Calculated properties

optB88-vdW on rev-vdW-DF2 geometries predicts that an ordered monolayer of the amine C4H11N (R-NH2 → RNH2*, R = butyl) on clean α-Al₂O₃(11̄02) surface (4.11 molecules/nm², 1 per cell) (remark: not checked against measurements) has a reaction energy per molecule (from the uncoated surface and the gas, negative if favourable) of -2.17 eV.
BEEF-vdW on rev-vdW-DF2 geometries predicts that an ordered monolayer of the phosphonic acid C8H19O3P (R-PO(OH)2 → RPO3H* + ½ H2, R = octyl) on pristine Cu(110) (4.46 molecules/nm², 2 per cell) (remark: not checked against measurements; a thicker slab binds a little more weakly) has a reaction energy per molecule (from the uncoated surface and the gas, negative if favourable) of -1.88 eV.
optB88-vdW on rev-vdW-DF2 geometries gives an ordered monolayer of the alcohol C10H5F17O (R-OH → RO* + ½ H2, R = 1H,1H,2H,2H-perfluorodecyl) on bare TiN(100) (3.2 molecules per nm², 2 per cell) (remark: not checked against measurements) a reaction energy per molecule (from the uncoated surface and the gas, negative if favourable) of -2.52 eV.
r²SCAN+rVV10 on rev-vdW-DF2 geometries gives an ordered monolayer of the thiol C7H8S (R-SH → RS* + H*, R = benzyl, H* on a surface anion) on uncovered (110) surface of TiO₂ with the rutile structure (5.23 molecules/nm², 2 per cell) (remark: not checked against measurements; sensitive to the slab's thickness; not every molecule is bonded to the surface; protons moved, so the layer isn't quite the equation's product) a reaction energy per molecule (from the uncoated surface and the gas, negative if favourable) of -1.06 eV.
rev-vdW-DF2 predicts that an ordered monolayer of the alcohol C10H5F17O (R-OH → RO* + ½ H2, R = 1H,1H,2H,2H-perfluorodecyl) on pristine Co(0001) (2.72 molecules/nm², 1 per cell) (remark: not checked against measurements) has a reaction energy per molecule (from the uncoated surface and the gas, negative if favourable) of -1.36 eV, a reaction energy per area (from the uncoated surface and the gas, negative if favourable) of -3.7 eV/nm² and a work function of the uncoated surface of 5.23 eV.
r²SCAN+rVV10 on rev-vdW-DF2 geometries predicts that an ordered monolayer of the phosphonic acid C8H19O3P (R-PO(OH)2 → RPO3* + H2, R = octyl) on pristine Rh(111) (4.6 molecules/nm², 2 per cell) (remark: not checked against measurements) has a reaction energy per molecule (from the uncoated surface and the gas, negative if favourable) of -1.61 eV and a work function of the uncoated surface of 5.25 eV.
rev-vdW-DF2 predicts that an ordered monolayer of the amine C4H11N (R-NH2 → RNH2*, R = butyl) on bare β-Mo₂N(001) (3.69 molecules/nm², 2 per cell) (remark: not checked against measurements; r2SCAN+rVV10's magnetism here may be an artefact; the uncoated surface has a lower, rebuilt form) has a reaction energy per molecule (from the uncoated surface and the gas, negative if favourable) of -1.44 eV and a reaction energy per area (from the uncoated surface and the gas, negative if favourable) of -5.3 eV/nm².
BEEF-vdW on rev-vdW-DF2 geometries gives an ordered monolayer of the amine C18H39N (R-NH2 → RNH2*, R = octadecyl) on clean AlN(101̄0) surface (2.59 molecules/nm², 2 per cell) (remark: not checked against measurements; protons moved, so the layer isn't quite the equation's product) a reaction energy per molecule (from the uncoated surface and the gas, negative if favourable) of -3.53 eV.
optB88-vdW on rev-vdW-DF2 geometries predicts that an ordered monolayer of the amine C8H19N (R-NH2 → RNH2*, R = octyl) on uncovered (110) surface of GeO₂ with the rutile structure (3.74 molecules/nm², 2 per cell) (remark: not checked against measurements; sensitive to the slab's thickness) has a reaction energy per molecule (from the uncoated surface and the gas, negative if favourable) of -2.45 eV.
BEEF-vdW on rev-vdW-DF2 geometries predicts that an ordered monolayer of the thiol C6HF5S (R-SH → RS* + H*, R = pentafluorophenyl, H* on a surface anion) on clean GaN(101̄0) surface (4.06 molecules/nm², 2 per cell) (remark: not checked against measurements) has a reaction energy per molecule (from the uncoated surface and the gas, negative if favourable) of -2.63 eV.
BEEF-vdW on rev-vdW-DF2 geometries gives an ordered monolayer of the thiol C11H24OS (R-SH → RS* + ½ H2, R = 11-hydroxyundecyl) on clean RuAl(110) surface (3.19 molecules/nm², 2 per cell) (remark: not checked against measurements; r2SCAN+rVV10's magnetism here may be an artefact) a reaction energy per molecule (from the uncoated surface and the gas, negative if favourable) of -2.35 eV and a work function of the uncoated surface of 4.91 eV.
rev-vdW-DF2 gives an ordered monolayer of the phosphonic acid C11H26NO3P (R-PO(OH)2 → RPO3H* + H*, R = 11-aminoundecyl, H* on a surface anion) on bare monoclinic ZrO2(-111) (2.25 molecules per nm², 1 per cell) (remark: not checked against measurements; protons moved, so the layer isn't quite the equation's product) a reaction energy per molecule (from the uncoated surface and the gas, negative if favourable) of -4.17 eV and a reaction energy per area (from the uncoated surface and the gas, negative if favourable) of -9.4 eV/nm².
optB88-vdW on rev-vdW-DF2 geometries predicts that an ordered monolayer of the carboxylic acid C19H38O2 (R-COOH → RCOO* + H*, R = octadecyl, H* on a surface anion) on bare β-Ga2O3(010) (4.37 molecules per nm², 3 per cell) (remark: not checked against measurements; the uncoated surface has a lower, rebuilt form) has a reaction energy per molecule (from the uncoated surface and the gas, negative if favourable) of -4.52 eV.
optB88-vdW on rev-vdW-DF2 geometries gives an ordered monolayer of the alcohol C8H18O (R-OH → RO* + H*, R = octyl, H* on a surface anion) on unpassivated (0001) face of hexagonal La₂O₃ (3.74 molecules/nm², 2 per cell) (remark: not checked against measurements; includes a rearrangement of the surface) a reaction energy per molecule (from the uncoated surface and the gas, negative if favourable) of -2.09 eV.
rev-vdW-DF2 predicts that an ordered monolayer of the thiol C6H6S (R-SH → RS* + H*, R = phenyl, H* on a surface anion) on bare tetragonal SrTiO3(001), TiO2-ended (4.95 molecules/nm², 3 per cell) (remark: not checked against measurements; not every molecule is bonded to the surface; protons moved, so the layer isn't quite the equation's product) has a reaction energy per molecule (from the uncoated surface and the gas, negative if favourable) of -1.18 eV and a reaction energy per area (from the uncoated surface and the gas, negative if favourable) of -5.8 eV/nm².
BEEF-vdW on rev-vdW-DF2 geometries predicts that an ordered monolayer of the sulfonic acid C12H26O3S (R-SO3H → RSO3* + ½ H2, R = dodecyl) on pristine Au(111) (4.58 molecules/nm², 1 per cell) (remark: not checked against measurements; without the herringbone reconstruction) has a reaction energy per molecule (from the uncoated surface and the gas, negative if favourable) of -0.54 eV and a work function of the uncoated surface of 5.34 eV.
rev-vdW-DF2 gives an ordered monolayer of the phosphonic acid C11H25O3P (R-PO(OH)2 → RPO3H* + ½ H2, R = undecyl) on pristine Al(111) (4.15 molecules/nm², 2 per cell) (remark: not checked against measurements; a thicker slab binds a little more weakly) a reaction energy per molecule (from the uncoated surface and the gas, negative if favourable) of -3.34 eV and a reaction energy per area (from the uncoated surface and the gas, negative if favourable) of -13.9 eV/nm².
optB88-vdW on rev-vdW-DF2 geometries gives an ordered monolayer of the phosphonic acid C12H24F3O3P (R-PO(OH)2 → RPO3H* + H*, R = 12,12,12-trifluorododecyl, H* on a surface anion) on bare rutile SnO2(110) (4.66 molecules per nm², 2 per cell) (remark: not checked against measurements; sensitive to the slab's thickness; not every molecule is bonded to the surface) a reaction energy per molecule (from the uncoated surface and the gas, negative if favourable) of -4.03 eV.
rev-vdW-DF2 predicts that an ordered monolayer of the phosphonic acid C4H11O3P (R-PO(OH)2 → RPO3H* + ½ H2, R = butyl) on pristine Pd(111) (5.09 molecules/nm², 1 per cell) (remark: not checked against measurements; r2SCAN+rVV10's magnetism here may be an artefact) has a reaction energy per molecule (from the uncoated surface and the gas, negative if favourable) of -1.11 eV, a reaction energy per area (from the uncoated surface and the gas, negative if favourable) of -5.6 eV/nm² and a work function of the uncoated surface of 5.57 eV.
optB88-vdW on rev-vdW-DF2 geometries predicts that an ordered monolayer of the amine C4H11N (R-NH2 → RNH2*, R = butyl) on uncoated θ-TaN(0001) whose outermost layer is Ta (5.38 molecules/nm², 2 per cell) (remark: not checked against measurements; the uncoated surface has a lower, rebuilt form) has a reaction energy per molecule (from the uncoated surface and the gas, negative if favourable) of -1.41 eV.
BEEF-vdW on rev-vdW-DF2 geometries predicts that an ordered monolayer of the alcohol C12H26O (R-OH → RO* + ½ H2, R = dodecyl) on bare Ta(110) (5.21 molecules per nm², 2 per cell) (remark: not checked against measurements) has a reaction energy per molecule (from the uncoated surface and the gas, negative if favourable) of -2.54 eV and a work function of the uncoated surface of 5.01 eV.
rev-vdW-DF2 predicts that an ordered monolayer of the phosphonic acid C18H39O3P (R-PO(OH)2 → RPO3* + H2, R = octadecyl) on pristine Pt(111) (3.75 molecules/nm², 1 per cell) (remark: not checked against measurements) has a reaction energy per molecule (from the uncoated surface and the gas, negative if favourable) of -1.26 eV, a reaction energy per area (from the uncoated surface and the gas, negative if favourable) of -4.7 eV/nm² and a work function of the uncoated surface of 5.99 eV.
BEEF-vdW on rev-vdW-DF2 geometries predicts that an ordered monolayer of the alkene C12H7F17 (Ge-H* + R-CH=CH2 → Ge-CH2CH2R*, R = 1H,1H,2H,2H-perfluorodecyl) on H-terminated Ge(111) (one H per surface Ge atom) (2.89 molecules/nm², 2 per cell) (remark: not checked against measurements) has a reaction energy per molecule (from the uncoated surface and the gas, negative if favourable) of -1.98 eV.
optB88-vdW on rev-vdW-DF2 geometries predicts that an ordered monolayer of the sulfonic acid C18H38O3S (R-SO3H → RSO3* + H*, R = octadecyl, H* on a surface anion) on bare MgO(100) (3.79 molecules per nm², 1 per cell) (remark: not checked against measurements) has a reaction energy per molecule (from the uncoated surface and the gas, negative if favourable) of -3.93 eV.
BEEF-vdW on rev-vdW-DF2 geometries predicts that an ordered monolayer of the carboxylic acid C7H5F9O2 (R-COOH → RCOO* + ½ H2, R = 1H,1H,2H,2H-perfluorohexyl) on pristine Ir(111) (3.14 molecules/nm², 2 per cell) (remark: not checked against measurements; a thicker slab probably binds a little more strongly) has a reaction energy per molecule (from the uncoated surface and the gas, negative if favourable) of -0.91 eV.
BEEF-vdW on rev-vdW-DF2 geometries gives an ordered monolayer of the alkyne C10H18 (C-H* + R-C≡CH → C-CH=CHR*, R = octyl) on H-saturated diamond(111) with a single H bonded to each surface C atom (3.65 molecules/nm², 1 per cell) (remark: not checked against measurements) a reaction energy per molecule (from the uncoated surface and the gas, negative if favourable) of -1.43 eV.
BEEF-vdW on rev-vdW-DF2 geometries gives an ordered monolayer of the phosphonic acid C4H11O3P (R-PO(OH)2 → RPO3H* + ½ H2, R = butyl) on clean NiAl(110) surface (3.46 molecules/nm², 2 per cell) (remark: not checked against measurements) a reaction energy per molecule (from the uncoated surface and the gas, negative if favourable) of -2.27 eV and a work function of the uncoated surface of 4.91 eV.
BEEF-vdW on rev-vdW-DF2 geometries predicts that an ordered monolayer of the thiol C6HF5S (R-SH → RS* + ½ H2, R = pentafluorophenyl) on pristine Ni(111) (3.21 molecules/nm², 2 per cell) (remark: not checked against measurements) has a reaction energy per molecule (from the uncoated surface and the gas, negative if favourable) of -1.42 eV and a work function of the uncoated surface of 5.28 eV.
optB88-vdW on rev-vdW-DF2 geometries predicts that an ordered monolayer of the carboxylic acid C9H18O2 (R-COOH → RCOO* + H*, R = octyl, H* on a surface anion) on clean RuO₂(110) surface (2.55 molecules/nm², 1 per cell) (remark: not checked against measurements; r2SCAN+rVV10's magnetism here may be an artefact; without spin, though the layer may be magnetic) has a reaction energy per molecule (from the uncoated surface and the gas, negative if favourable) of -3.55 eV.
r²SCAN+rVV10 on rev-vdW-DF2 geometries predicts that an ordered monolayer of the phosphonic acid C8H19O3P (R-PO(OH)2 → RPO3H* + ½ H2, R = octyl) on bare Ru(10-10) (4.36 molecules per nm², 1 per cell) (remark: not checked against measurements) has a reaction energy per molecule (from the uncoated surface and the gas, negative if favourable) of -3.18 eV and a work function of the uncoated surface of 4.83 eV.
rev-vdW-DF2 predicts that an ordered monolayer of the carboxylic acid C9H18O2 (R-COOH → RCOO* + H*, R = octyl, H* on a surface anion) on clean wurtzite ZnO(101̄0) slab (3.98 molecules/nm², 2 per cell) (remark: not checked against measurements) has a reaction energy per molecule (from the uncoated surface and the gas, negative if favourable) of -2.63 eV and a reaction energy per area (from the uncoated surface and the gas, negative if favourable) of -10.4 eV/nm².
r²SCAN+rVV10 on rev-vdW-DF2 geometries predicts that an ordered monolayer of the alkyne C6H10 (Si-H* + R-C≡CH → Si-CH=CHR*, R = butyl) on H-terminated Si(110) (one H per surface Si atom) (3.19 molecules/nm², 2 per cell) (remark: not checked against measurements) has a reaction energy per molecule (from the uncoated surface and the gas, negative if favourable) of -2.38 eV.